| crystal | case | method | remark | result |
|---|---|---|---|---|
| a-HfO2 with an OH site density of 6.7 sites/nm² | reaction O-H* + HfCl4 → O-HfCl3* + HCl at a full inhibitor layer of hexafluoroacetylacetone (enol) (bound by Hhfac + OH* → C5HO2F6* + H2O; 2.5 per nm²), less one molecule per cell,, lateral cell area: 1.19 nm² | ωB97M-V//r2SCAN+rVV10 | not checked against measurements; one patch of a glass that a learned potential made; the reference layer relaxed to a lower form | TS energy relative to separated reactants -0.99 eV; activation barrier relative to the adsorbed state 0.81 eV; change in transition-state energy on inhibition, inhibited minus uninhibited, most favourable site on each surface 0.62 eV; energy change of reaction from isolated reactants to adsorbed products -1.19 eV; overall energy change of reaction from isolated reactants to isolated products -0.59 eV |
| bare Ru(0001) | reaction HfCp(NMe2)3 → Hf(C5H5)(NMe2)2* + NMe2* (HfCp(NMe2)3 = (cyclopentadienyl)tris(dimethylamido)hafnium) at a full inhibitor layer of (dimethylamino)dimethyl(octyl)silane (bound by SiMe2(nOct)(NMe2) → SiC12H28N* + ½ H2; 1.9 per nm²), less one molecule per cell,, 1.57 nm² cell | r2SCAN+rVV10 | not checked against measurements; the inhibitors move aside, over an unknown barrier; the reference layer relaxed to a lower form | TS energy relative to separated reactants 0.51 eV; activation barrier relative to the adsorbed state 1.84 eV; change in transition-state energy on inhibition, inhibited minus uninhibited, most favourable site on each surface 3.00 eV; energy change of reaction from isolated reactants to adsorbed products -0.12 eV |
| clean tungsten (110) surface | reaction Hf(NMe2)4 → Hf(NMe2)3* + NMe2* (Hf(NMe2)4 = tetrakis(dimethylamido)hafnium) at a full inhibitor layer of chlorotrimethylsilane (bound by SiMe3Cl → SiC3H9* + Cl*; 2.0 per nm²), lateral cell area: 1.48 nm² | r2SCAN+rVV10 | not checked against measurements; from a constrained structure, not a true saddle; the inhibitors move aside, over an unknown barrier; the top may be a constrained point on the way into the layer | TS energy relative to separated reactants 0.04 eV |
| bare TiN(100) surface | reaction MoO2Cl2 → MoO2Cl* + Cl* at a full inhibitor layer of iodoethane (bound by EtI → C2H5* + I*; 1.7 per nm²), lateral cell area: 1.78 nm² | rev-vdW-DF2//r2SCAN+rVV10 | not checked against measurements | TS energy relative to separated reactants -2.64 eV; activation barrier relative to the adsorbed state 0.49 eV; change in transition-state energy on inhibition, inhibited minus uninhibited, most favourable site on each surface 0.61 eV; energy change of reaction from isolated reactants to adsorbed products -2.88 eV |